Computed values

Within rVV10, a sheet of GeO (Imm2) (4 layers) is found to have an E_vac − E_VBM of 5.51 eV. HfSnGe2O8(010) surface (Cmmm) (t_film = 9.9 Å) was studied in r2SCAN+rVV10, where its E_vac − E_VBM equals 7.37 eV. Within vdW-DF3-opt2, AlSiO3(10-10) surface (P-31m) (t_film = 16.4 Å) is found to have an E_vac − E_VBM of 6.12 eV. A freestanding sheet of In2S3 (indium(III) sulfide) (Pbam) (2-layer stack) was studied in r2SCAN+D3(BJ), where its E_vac − E_VBM equals 6.58 eV. Cs2IrFCl5(100) surface (I4mm) (t_film = 14.2 Å) was studied in DFT-r2SCAN, where its E_vac − E_VBM equals 6.16 eV. Cu2HfS3(010) surface (P21/m) (t_film = 5.5 Å) was studied in r2SCAN+D3(BJ), where its E_vac − E_VBM equals 5.22 eV. The (100) surface of orthorhombic BeSiN2 (Pna21) (12.4 Å film) was studied in DFT-r2SCAN, where its E_vac − E_VBM equals 5.92 eV. In5GaP6(100) surface (C2) (t_film = 12.3 Å) was studied in DFT-HSE06, where its E_vac − E_VBM equals 5.59 eV. Within N12-SX, InAl3As3Sb(11-20) surface (P3m1) (t_film = 8.3 Å) is found to have an E_vac − E_VBM of 5.33 eV. Within HISS+SOC, Cd3S2Te(100) surface (Imm2) (t_film = 4.3 Å) is found to have an E_vac − E_VBM of 6.57 eV. Within DFT-r2SCAN, the (110) surface of Cs3Au2Br (P4/mmm) (5.9 Å film) is found to have an E_vac − E_VBM of 3.96 eV. A freestanding sheet of SnTeS4 (Pmn21) (1L) was studied in HSE06+D3(BJ), where its E_vac − E_VBM equals 6.32 eV. Within DFT (LDA), the (11-20) surface of KZnP (P63/mmc) (6.1 Å film) is found to have an E_vac − E_VBM of 4.19 eV. The (001) surface of Lu2Te3 (Fddd) (18.9 Å film) was studied in r2SCAN+rVV10, where its E_vac − E_VBM equals 5.09 eV. AlBN2(010) surface (Pc) (t_film = 11.3 Å) was studied in TM, where its E_vac − E_VBM equals 5.01 eV. Within DFT (LDA), the (110) surface of Bi2SeO6 (Ccce) (5.3 Å film) is found to have an E_vac − E_VBM of 6.70 eV. Within DFT-HSE06, the (001) surface of wolframite-type NiMoO4 (P2/c) (9.7 Å film) (remark: not the ground state) is found to have an E_vac − E_VBM of 7.76 eV. Within DFT-HSE06, Mg2TaN3(110) surface (C2/c) (t_film = 5.0 Å) is found to have an E_vac − E_VBM of 5.04 eV. Within MS-PBEl, a freestanding sheet of MoSTe (Pmmn) (2-layer stack) is found to have an E_vac − E_VBM of 5.03 eV. Within DFT-HSE06, CaPb4S5(010) surface (Immm) (t_film = 8.8 Å) is found to have an E_vac − E_VBM of 4.69 eV. Within LAK, chalcopyrite lithium aluminum telluride(110) surface (t_film = 11.2 Å) is found to have an E_vac − E_VBM of 5.91 eV. MgCd3Se3Te(11-20) surface (P3m1) (t_film = 4.4 Å) was studied in HISS, where its E_vac − E_VBM equals 6.73 eV. CsZnI3(001) surface (C2/m) (t_film = 12.3 Å) was studied in DFT-r2SCAN, where its E_vac − E_VBM equals 5.98 eV. Within DFT-PBEsol, a freestanding sheet of HfZrSnSe6 (R3) (1L) is found to have an E_vac − E_VBM of 5.83 eV. Within HSEsol, a freestanding sheet of ZrNCl (zirconium nitride chloride) is found to have an E_vac − E_VBM of 7.23 eV. The (110) surface of SnSiGe2 (Imm2) (7.8 Å film, hydrogen-capped) was studied in DFT (LDA), where its E_vac − E_VBM equals 4.97 eV. Within DFT-PBEsol, the (110) surface plane of KTaO3 (KTO) (C2/c) (t_film = 7.8 Å) is found to have an E_vac − E_VBM of 5.13 eV. Within DFT-HSE06, GaAl2P3(110) surface (C2221) (t_film = 10.4 Å) is found to have an E_vac − E_VBM of 5.99 eV. Within DFT-HSE06, a freestanding sheet of Mg2Al2S2Se3 is found to have an E_vac − E_VBM of 5.32 eV. Within DFT-HSE06, the (11-20) surface of CsKZn2As2 (P-3m1) (10.5 Å film) is found to have an E_vac − E_VBM of 3.89 eV. A sheet of Bi2Sb3GaTe9 (Cm) (1 layer) was studied in PBEsol+D3 (remark: doubtful), where its E_vac − E_VBM equals 4.87 eV. Within DFT-PBEsol, the (010) surface of Sr2Sc2O5 (C2/m) (8.2 Å film) is found to have an E_vac − E_VBM of 4.28 eV.